DFT results

We ran transition-state theory on r²SCAN+rVV10 on a single Au adatom on Ag(100) (remark: this method missed its lab check on barriers) and found that its rate per path of hopping in the easiest direction (25 °C) is 17 s⁻¹, its rate per path of hopping in the easiest direction (100 °C) is 2800 s⁻¹, its rate per path of hopping in the easiest direction (250 °C) is 990000 s⁻¹ and its rate per path of hopping in the easiest direction (400 °C) is 2.5e+07 s⁻¹.
We ran transition-state theory on r²SCAN+rVV10 on a single Pt adatom on Cu(110) under 3% of biaxial tension (remark: not checked against measurements; the adatom is metastable, as it's lower once it enters or rearranges the surface) and found that its rate per path of hopping in the easiest direction (25 °C) is 11000 s⁻¹, its rate per path of hopping in the easiest direction (100 °C) is 510000 s⁻¹, its rate per path of hopping in the easiest direction (250 °C) is 3.8e+07 s⁻¹ and its rate per path of hopping in the easiest direction (400 °C) is 4.1e+08 s⁻¹.